We ran HSE06 on orthorhombic Y₃AgN (yttrium silver nitride) in Imma and found that its calculated band gap E_g is 0.00 eV.
When trigonal InGeSe₃ in P3̄1m is calculated with vdW-DF3-opt2, the calculated band gap E_g is 0.38 eV.
When RuCu3Si8P12 in P1 is calculated with HSE06, the calculated band gap E_g is 0.55 eV.
We ran HSE06 on matlockite-type calcium fluorobromide and found that its calculated band gap E_g is 6.49 eV.
We ran HSE06 on trigonal Ag₈GaAl₇O₁₆ (silver gallium aluminum oxide) in P3̄m1 and found that its calculated band gap E_g is 2.77 eV.
When BaYAgSe3 in Cmcm is calculated with r2SCAN+rVV10, the calculated band gap E_g is 1.61 eV.
We ran r2SCAN on orthorhombic MgGaAlO₄ (magnesium gallium aluminum oxide) in Imma and found that its calculated band gap E_g is 4.18 eV.
We ran HSE06 on tetragonal Mg₂Zn₃Se₅ (magnesium zinc selenide) in I4̄m2 and found that its calculated band gap E_g is 2.84 eV.
When Cs2BaP2O7 in P21/c is calculated with HSE06, the calculated band gap E_g is 6.60 eV.
When Bi24PdSb7S48 in P1 is calculated with HSE06, the calculated band gap E_g is 1.28 eV.
When orthorhombic LiBa₄Bi₃O₁₁ (lithium barium bismuth oxide) in Amm2 is calculated with r2SCAN, the calculated band gap E_g is 0.25 eV.
When rhombohedral ZnInAsTe in R3m is calculated with G0W0 with spin-orbit coupling, the calculated band gap E_g is 0.94 eV.